When LuPd5Al4 (P4/mmm) is calculated with HSE03, the mean atomic volume is 15.3 Å^3/atom.
When orthorhombic Ag₂InF₅ (Cmcm, orthorhombic) (biaxial ε∥ = -0.5%, (010) plane) is calculated with DFT (PBEsol), the hole effective mass mh* harmonically averaged over directions is 3.067 m0.